Simulation summary

Task: estimate the r2SCAN result for MoRu2Ni2 in I4mm (applied [001]–[110] shear of +3%) (remark: without LO-TO splitting).
Answer: highest phonon wavenumber at q = 0 (without LO–TO splitting) 253 cm^-1